crystal; space group; system; method; remark; net spin magnetic moment per cell [Bohr magnetons]; largest on-site spin moment [Bohr magnetons]
Ga2Te2S; Cc; neutral Ga vacancy (next to 2 S and 2 Te), 40-atom cell; DFT-r2SCAN; doubtful: the moment doesn't fit the electron count, so bands are partly filled on this k-mesh; 0.753; 0.117